DFT results

| Compound | Space group | Case | Theory | Remark | Result |
|---|---|---|---|---|---|
| clean W(110) | - | reaction Ru(EtCp)2 → C14H17Ru* + H* (by C-H scission; Ru(EtCp)2 = bis(ethylcyclopentadienyl)ruthenium) at a full inhibitor layer of butanal (bound by butanal → C4H7O* + ½ H2; 4.0 per nm²), cell footprint 1.48 nm² | rev-vdW-DF2//r²SCAN+rVV10 | not checked against measurements | apparent barrier (transition state vs. separated reactants) 1.69 eV; activation energy from the adsorbed state 2.26 eV; inhibitor-induced shift in transition-state energy (inhibited minus uninhibited surface, each at its best site) 5.15 eV; reaction energy before product desorption, relative to the separated reactants 0.99 eV |
| In-Ga-Zn oxide (amorphous, 1:3:6 metal atomic ratio) | - | In atom (neighbours O at 2.02, 2.03, 2.08 and 2.12 Å; nearest metal Zn at 3.11 Å; 2.03 Å from the defect) at an O vacancy (charge +1; the missing O was bonded to 1 In, 1 Ga and 2 Zn; nearest metals Ga at 1.8 Å, In at 2.0 Å, Zn at 2.1 Å, Zn at 2.1 Å and Zn at 3.5 Å) | r2SCAN | not checked against measurements; a learned potential made the glass; this method's Ga and In couplings were 30 to 70% too small in two measured radicals; the isotropic part lacks core polarization; this form is never the stable one in HSE06 | isotropic hyperfine constant A_iso of ¹¹⁵In 282 MHz; ¹¹⁵In HFCC (smallest-magnitude principal component) 264 MHz; A_mid(¹¹⁵In) (hyperfine principal value of intermediate magnitude) 265 MHz; ¹¹⁵In hyperfine coupling tensor principal component (largest in magnitude) 316 MHz |
| amorphous InGaZnO4 with a low mass density of 5.24 g cm⁻³ | - | Zn atom (bonded to 4 O; 3.34 Å from the defect) at an O vacancy (charge 0; the missing O was bonded to 3 In and 1 Zn; nearest metals In at 1.5 Å, In at 2.0 Å, Zn at 2.8 Å, In at 2.8 Å and In at 3.3 Å) | LAK on r²SCAN geometries | such values missed their lab check; a learned potential made the glass | C_Q(⁶⁷Zn) -22.7 MHz |
| Re at the bcc Mo Σ13 (431)[-111] symmetric tilt boundary | - | Mo-site substitution, d = 1.7 Å from the GB plane, GB area per solute 1.01 nm² | r2SCAN | this method missed its lab check | E_seg vs. substitutional solute in bulk Mo (E_seg < 0: segregation favored) -0.08 eV |
| interstitial hydrogen in amorphous gallium zinc oxide (Ga:Zn = 2:1) | - | realization no. 2 of the 168-atom cell | HSE06 (relaxed in HSE06) + transition-state theory with r²SCAN prefactors | a learned potential made the glass; the activation energy is too high, to judge by measurements | log10 D (cm²/s) at 100 °C, q = +1 -16.8; log10 D (cm²/s) at 200 °C, q = +1 -13.6; log10 D (cm²/s) at 300 °C, q = +1 -11.5; log10 D (cm²/s) at 400 °C, q = +1 -10.1 |
| Pt2In3 | P-3m1 | r2SCAN structure | HSE06 + Boltzmann transport with a constant mean free path | the same calculation in r2SCAN missed its lab check | apparent charge-carrier density from the modulus of the mean Hall constant at 295 K 1.46 ×10²² cm⁻³; μH/λ at 295 K (mean free path λ in nm) 2.34 cm²/(V s) |
| gas-phase reaction SbEt3 + NH3 → SbEt2(NH2) + C2H6 | - | - | transition-state theory on ωB97M(2)//PBE0-D3(BJ) | not checked against measurements; the barrier from the reactants' complex may be much higher | log10 of the reaction frequency per molecule (s⁻¹) in 100 Pa of co-reactant at 200 °C -20.4; log10 of the reaction frequency per molecule (s⁻¹) in 100 Pa of co-reactant at 300 °C -16.3; log10 of the reaction frequency per molecule (s⁻¹) in 100 Pa of co-reactant at 400 °C -13.4 |
| pair of neutral H and Hf atoms in vacuum | - | lowest state found, impact parameter b = 0, vs. Ecm | scalar-relativistic CCSD(T) | not checked against measurements; lacks spin-orbit coupling, which matters here | distance of closest approach at 1 eV 1.238 Å; distance of closest approach at 3 eV 1.149 Å; distance of closest approach at 10 eV 0.971 Å; distance of closest approach at 30 eV 0.761 Å; distance of closest approach at 100 eV 0.539 Å |
| gaseous NFBr⁻ | - | triplet, in loosely held pieces, anion of: bromofluoronitrogen | ωB97M-V//ωB97X-D3(BJ) | - | ΔE(triplet → singlet) excluding zero-point energy 0.26 eV |
| gas-phase reaction AlMe2(Me-amd) → AlMe2 + Me-amd | - | Me-amd: N,N'-dimethylacetamidinato | ωB97M-V//PBE0-D3(BJ) | not checked against measurements | reaction enthalpy for bond cleavage at 298 K 505.5 kJ/mol; Gibbs free energy change of the reaction at 298 K and 1 bar 450 kJ/mol; Gibbs free energy change of the reaction at 500 K and 1 bar 410 kJ/mol; Gibbs free energy change of the reaction at 700 K and 1 bar 371 kJ/mol |
| amorphous gallium-zinc oxide (1:5 Ga:Zn) | - | Zn atom (neighbours O at 1.89, 1.90 and 2.00 Å; nearest metal Zn at 2.65 Å; 1.94 Å from the defect) at an O vacancy (charge +1; the missing O was bonded to 4 Zn; nearest metals Zn at 1.8 Å, Zn at 1.9 Å, Zn at 2.0 Å, Zn at 2.4 Å and Zn at 3.1 Å) | r2SCAN | a learned potential made the glass; this form is never the stable one in HSE06 | s-orbital spin population in the atom's PAW sphere 0.041 electrons; p-projected spin density integrated over the atomic PAW sphere 0.055 electrons; on-site d spin population (PAW sphere) 0.016 electrons |
| gaseous Cu(C7H10)(C5F7O2) (C7H10 has SMILES C=C(C)C#CCC, C5F7O2 has SMILES O=C(C(F)=C([O-])C(F)(F)F)C(F)(F)F) | - | from the crystal with space group P21/c, 4 formula units per primitive cell | rev-vdW-DF2 | - | net dipole moment 6.22 D; lowest normal-mode frequency (harmonic) 23 cm-1; mean distance between bonded copper and oxygen atoms 1.942 Å; mean distance between bonded copper and carbon atoms 1.942 Å |
| gaseous RuCl(CO)4 | - | name: tetracarbonylchlororuthenium | ωB97M-V//ωB97X-D3(BJ) | - | ground-state spin multiplicity (2S + 1) 2 |
| non-crystalline HfO2 with 6.7 surface OH groups per square nanometer | - | bis(cyclopentadienyl)dimethylhafnium adsorbed on a full inhibitor layer of butanethiol (bound by BuSH + OH* → C4H9S* + H2O; 3.3 per nm²), less one molecule per cell,, 1.19 nm² supercell, gas pressure 10 Pa | transition-state theory on ωB97M-V//r²SCAN+rVV10 | not checked against measurements; one patch of a glass that a learned potential made; with estimated vibrations | log10 θeq of the intact molecule at 250 °C, neglecting reactions -5.7 |
| product complex of the gas-phase ligand exchange Pt(acac)2 + BH3 → PtH(acac) + BH2OC(CH3)(CHC(CH3)(O)) | - | singlet; acac: acetylacetonate | r²SCAN-D4//ωB97X-D3(BJ) | not checked against measurements | ΔH(298 K) relative to separated reactants -149.2 kJ/mol |
| reaction Si(CH3)2(N(C(CH3)(NCH3))(CH3))* → Si(CH3)(N(C(CH3)(NCH3))(CH3))* + CH3* on Ru(0001) | - | - | rev-vdW-DF2 | not checked against measurements | reaction energy E_rxn, non-interacting separate adsorbates -0.52 eV |
| H2/RuAl(110) adsorption system with a bare substrate | - | molecular adsorbate, areal density 1.00 nm⁻² | r²SCAN+rVV10 | partly dissociated, with a bond stretched by over 18% | sum of the net atomic Bader charges over the adsorbate -0.09 e; ΔΦ -0.12 eV |
| cluster of 4 Ir atoms on Pt(111) | - | without surface reaction | PBEsol | the same calculation in r2SCAN+rVV10 missed its lab check | energy of the heaped or upright form less the flat-lying form 0.39 eV |
| dissociative electron capture by Co(SiH3)(CO) in the gas phase giving Co(CO) + SiH3⁻ | - | - | ωB97M-V//ωB97X-D3(BJ) | not checked against measurements; spin-contaminated | 0 K thermochemical threshold energy 1.36 eV |
| aqueous conversion of [Zn(HO2)(OH)(H2O)3] (distorted trigonal bipyramidal, singlet, ligand bound by 1 O, protonated at O) to [Zn(H2O2)(OH)2(H2O)] (tetrahedral, singlet, ligand bound by 1 OH, protonated at O and coordinated O) | - | balanced by liquid water; ligand, in any protonation state: peroxide | r²SCAN-D4/SMD//B3LYP-D4 with no outer waters | not checked against measurements | change in standard Gibbs free energy at 25 °C 5.8 kJ/mol |
| gaseous Mo(CO)(N2) | - | name: carbonyl(dinitrogen)molybdenum | B2GP-PLYP-D3(BJ)//ωB97X-D3(BJ) | a ground state's spin is unsure | E(triplet) − E(quintet) -0.09 eV |
| gaseous NbCl5(OH2) | - | name: aquapentachloroniobium | ωB97X-D3(BJ) | - | maximum Cl–Nb–O valence angle 178 ° |
| H/Si(001)-(2×1) with one subsurface P atom under the active site | - | reaction H* + H* → H2(g) (recombinative desorption) at neighbouring atoms of two dimers in one row (Si-H and Si-H), cell cross-section 2.36 nm² parallel to the surface | HSE06-D3(BJ)//r²SCAN+rVV10 | not checked against measurements | energy cost of desorbing the gaseous product from the surface 0.07 eV |
| Si_3≡Si• defect near the interface of SiO2 on Si-strained Si0.75Ge0.25(001) | - | 0.8 Å into the Si0.75Ge0.25 from interface 2, total charge +1, reaction: Si-H + H on an anion → bare Si + H2 | HISS | one path at one site in one model; the H2 is bound to the site; the reactants have a lower arrangement; the same calculation in HSE06 missed its lab check | initial state energy (EIS) with respect to the isolated neutral DB, gaseous H2 and a hole at the Si0.75Ge0.25 valence band edge 0.16 eV |